Computed values

Compound  Space group  Theory  Result
ordered CuBr1.5Cl0.5  C2/m, no. 12  r²SCAN+U+rVV10  nearest neighbours (Cu–Cl) 2.31 Å; nearest neighbours (Cu–Br) 2.41 Å
Mg14VSn  Amm2, no. 38  DFT-r2SCAN  nearest neighbours (Mg–Mg) 3.06 Å; nearest neighbours (Mg–V) 3.08 Å; nearest neighbours (V–Sn) 3.11 Å
MgCdSnCl6  P-31c, no. 163  r²SCAN+rVV10  nearest neighbours (Mg–Cl) 2.50 Å; nearest neighbours (Cd–Cl) 2.62 Å; nearest neighbours (Sn–Cl) 2.85 Å
WO(PO4)  Fddd, no. 70  r²SCAN+U  nearest neighbours (P–O) 1.53 Å; nearest neighbours (W–O) 1.88 Å
ordered Zr0.25Ti0.75Sb0.5As0.5  P3m1, no. 156  DFT-r2SCAN  nearest neighbours (Ti–As) 2.54 Å; nearest neighbours (Zr–As) 2.67 Å; nearest neighbours (Ti–Sb) 2.82 Å
TaMo  P2_1/m, no. 11  DFT-r2SCAN  nearest neighbours (Mo–Mo) 2.72 Å; nearest neighbours (Ta–Mo) 2.74 Å
WPt  Pmma, no. 51  DFT-r2SCAN  nearest neighbours (Pt–Pt) 2.74 Å; nearest neighbours (W–W) 2.74 Å
NbWMo6  P4/mmm, no. 123  DFT-r2SCAN  nearest neighbours (Mo–Mo) 2.74 Å; nearest neighbours (W–Mo) 2.74 Å; nearest neighbours (Nb–Mo) 2.75 Å
LaPuO5  C2/c, no. 15  DFT-r2SCAN  nearest neighbours (Pu–O) 1.86 Å; nearest neighbours (La–O) 2.42 Å
Ba3Zn5  P6_3/mmc, no. 194  DFT-r2SCAN  nearest neighbours (Zn–Zn) 2.56 Å; nearest neighbours (Ba–Zn) 3.50 Å
Tl2USi4O12  C2/c, no. 15  DFT-r2SCAN  nearest neighbours (Si–O) 1.60 Å; nearest neighbours (U–O) 1.84 Å; nearest neighbours (Tl–O) 2.77 Å
BaSr3Ca2  P4/mmm, no. 123  DFT-r2SCAN  nearest neighbours (Sr–Ca) 4.02 Å; nearest neighbours (Ba–Sr) 4.26 Å
SrSn2O3  Pcca, no. 54  r²SCAN+rVV10  nearest neighbours (Sn–O) 2.10 Å; nearest neighbours (Sr–O) 2.46 Å
C10H12ClN3O3S  Cc, no. 9  r²SCAN+rVV10  nearest neighbours (H–Cl) 2.04 Å
Zr6Co2Rh  Immm, no. 71  DFT-r2SCAN  nearest neighbours (Zr–Co) 2.44 Å; nearest neighbours (Zr–Rh) 2.71 Å
Mg2Pd8Al  C2/m  DFT-r2SCAN  nearest neighbours (Pd–Al) 2.60 Å; nearest neighbours (Mg–Pd) 2.64 Å; nearest neighbours (Pd–Pd) 2.70 Å
TiCu4Zn  Pmmm, no. 47  DFT-r2SCAN  nearest neighbours (Cu–Cu) 2.56 Å; nearest neighbours (Cu–Zn) 2.58 Å; nearest neighbours (Ti–Ti) 2.61 Å
RaCl2  Fm-3m, no. 225  r²SCAN+rVV10  nearest neighbours (Ra–Cl) 3.24 Å
KTlGeS3  C2/m, no. 12  r²SCAN+rVV10  nearest neighbours (Ge–S) 2.17 Å; nearest neighbours (Tl–S) 2.98 Å; nearest neighbours (K–S) 3.25 Å
Cs4HBr2Cl  P2/m, no. 10  r²SCAN+rVV10  nearest neighbours (Cs–H) 3.32 Å; nearest neighbours (Cs–Cl) 3.43 Å; nearest neighbours (Cs–Br) 3.54 Å
Hf(H2PO4)(PO4)·2H2O  P2_1, no. 4  r²SCAN+rVV10  nearest neighbours (H–O) 0.97 Å; nearest neighbours (P–O) 1.52 Å; nearest neighbours (Hf–O) 2.02 Å
NbCrFe  Imma  DFT-r2SCAN  nearest neighbours (Cr–Cr) 2.40 Å; nearest neighbours (Fe–Fe) 2.43 Å; nearest neighbours (Nb–Fe) 2.83 Å
K3Y2ScS6  C2/m, no. 12  r²SCAN+rVV10  nearest neighbours (Sc–S) 2.64 Å; nearest neighbours (Y–S) 2.74 Å; nearest neighbours (K–S) 3.12 Å
C11H11CuNO7  P-1, no. 2  r²SCAN+rVV10  nearest neighbours (H–O) 0.98 Å; nearest neighbours (H–C) 1.08 Å; nearest neighbours (C–O) 1.24 Å; nearest neighbours (N–C) 1.33 Å; nearest neighbours (C–C) 1.37 Å; nearest neighbours (Cu–O) 1.91 Å